Simulation summary

| Crystal | Space group | Theory | Mean atomic volume [Å³/atom] |
|---|---|---|---|
| Cr$_{4}$Ag$_{5}$In | No. 123 | DFT-PBE | 18 |